Calculations on the CoCu₃Sn₆ (001) surface (P2₁/c) (9.1 Å thick layer) with r2SCAN+rVV10 yield a density of states N(E) averaged over approximately EF ± 0.2 eV of 0.408 states/eV per atom.

With BEEF-vdW, we obtain for the (0001) surface of Fe4Co3 (R-3m) (11.3 Å film) a density of states N(E) averaged over approximately EF ± 0.2 eV of 0.683 states/eV per atom, an electron spin polarization in an energy window around EF of -53.91 % and a maximum local spin moment of 3.012 Bohr magnetons.

With PBEsol, we obtain for a (110) film of NbRuRhAl (t ≈ 8 Å, outermost Al atoms replaced with Ga) a density of states N(E) averaged over approximately EF ± 0.2 eV of 0.597 states/eV per atom.

Calculations on the Sc₆N₅ (110) surface (C2/m) (13.6 Å thick layer) with r²SCAN yield a density of states N(E) averaged over approximately EF ± 0.2 eV of 0.424 states/eV per atom.

Calculations on the VB₃ (112̄0) surface (R3̄m) (7.3 Å thick layer) with r2SCAN+D3(BJ) yield a density of states N(E) averaged over approximately EF ± 0.2 eV of 0.293 states/eV per atom.

With N12, we obtain for LaPdAuGe₂ (P4/nmm) a density of states N(E) averaged over approximately EF ± 0.2 eV of 0.434 states/eV per atom.

With HSE06, we obtain for the HfPdNi (110) surface (I4mm) (9.3 Å thick layer) a density of states N(E) averaged over approximately EF ± 0.2 eV of 0.315 states/eV per atom.

Calculations on the ScNb₂B₄ (010) surface (Immm) (5.0 Å thick layer) with r2SCAN+rVV10 yield a density of states N(E) averaged over approximately EF ± 0.2 eV of 0.735 states/eV per atom.

Calculations on the Ir₃Zn (100) surface (I4/mmm) (7.6 Å thick layer) with HSE06 yield a density of states N(E) averaged over approximately EF ± 0.2 eV of 0.611 states/eV per atom.

With LDA, we obtain for the (10-10) surface of Cu5Si (P-62m) (7.6 Å film) (remark: doubtful) a density of states N(E) averaged over approximately EF ± 0.2 eV of 0.381 states/eV per atom.

Calculations on the V₅Cr₃ (110) surface (P4/mmm) (4.1 Å thick layer) with r2SCAN+rVV10 (remark: doubtful) yield a density of states N(E) averaged over approximately EF ± 0.2 eV of 1.520 states/eV per atom.

With PBEsol, we obtain for LaTaSi₃ (P6₃/mmc) a density of states N(E) averaged over approximately EF ± 0.2 eV of 0.436 states/eV per atom, an arithmetic mean of the Voigt and Reuss shear moduli of 85.94 GPa, an E_Hill of 211.0 GPa, an elastic tensor component C11 of 252.2 GPa, an elastic tensor component C12 of 82.63 GPa and an elastic tensor component C13 of 65.92 GPa.

With r²SCAN, we obtain for the (100) surface of CaIrSn3 (I4mm) (7.1 Å film) (remark: doubtful: the cells may differ in a second way, such as a distortion that only some of them made, so their differences needn't come from the stated change) a density of states N(E) averaged over approximately EF ± 0.2 eV of 0.506 states/eV per atom.

With PBEsol, we obtain for the Sc₂Mn₂Ga₂C (100) surface (C2/m) (13.0 Å thick layer) (remark: doubtful) a density of states N(E) averaged over approximately EF ± 0.2 eV of 0.626 states/eV per atom, an electron spin polarization in an energy window around EF of -3.54 % and a maximum local spin moment of 2.677 Bohr magnetons.

Calculations on the Zr₅TiZn₄ (110) surface (P4/mmm) (6.9 Å thick layer) with HSE06 yield a density of states N(E) averaged over approximately EF ± 0.2 eV of 0.789 states/eV per atom.

With LDA, we obtain for the Ta₂Co₃Cu₃ (010) surface (Cm) (9.0 Å thick layer) a density of states N(E) averaged over approximately EF ± 0.2 eV of 0.861 states/eV per atom.

With PBEsol, we obtain for a (001) film of MgTaGe (film thickness ~14 Å, plane indexed on the ordered lattice, Cd replacing the outermost Mg atoms) a density of states N(E) averaged over approximately EF ± 0.2 eV of 0.610 states/eV per atom.

With optPBE-vdW, we obtain for MoRuGe (P-6m2) a density of states N(E) averaged over approximately EF ± 0.2 eV of 0.395 states/eV per atom and an average Fermi velocity of 5.058 10⁵ m/s.

Calculations on the Ti₂Sn (001) surface (Cmcm) (11.1 Å thick layer) with HSE06 yield a density of states N(E) averaged over approximately EF ± 0.2 eV of 0.899 states/eV per atom.

Calculations on the YbAu₃ (100) surface (Pmmn) (7.4 Å thick layer) with r²SCAN (remark: doubtful) yield a density of states N(E) averaged over approximately EF ± 0.2 eV of 2.922 states/eV per atom.

With vdW-DF-cx, we obtain for the Sc₂ZrIn (100) surface (I4/mmm) (6.6 Å thick layer) a density of states N(E) averaged over approximately EF ± 0.2 eV of 1.792 states/eV per atom.

With PBEsol, we obtain for the Fe₅Co₃PdNi (110) surface (P4mm) (7.6 Å thick layer) (remark: doubtful) a density of states N(E) averaged over approximately EF ± 0.2 eV of 0.856 states/eV per atom and an electron spin polarization in an energy window around EF of -56.24 %.

Calculations on the Y₃NiZn₂Al₃ (101̄0) surface (P6̄2m) (12.0 Å thick layer) with PBEsol (remark: doubtful: the k-mesh, or the interpolation on it, may be too coarse) yield a density of states N(E) averaged over approximately EF ± 0.2 eV of 0.761 states/eV per atom.

Calculations on the Sc₅SiSe₄ (100) surface (I4/m) (17.1 Å thick layer) with HSEsol yield a density of states N(E) averaged over approximately EF ± 0.2 eV of 0.341 states/eV per atom.